Computed values

Within RPBE//r²SCAN+rVV10, the reaction Mn(EtCp)2 → C14H17Mn* + H* (by C-H scission; Mn(EtCp)2 = bis(ethylcyclopentadienyl)manganese) on clean (0001) surface of ruthenium (1.01 nm² supercell) (remark: r2SCAN+rVV10 missed its lab check on barriers; crowded by its periodic images; the gas's spin state is unsure) is found to have a transition-state energy referenced to the reactants at infinite separation of -0.57 eV.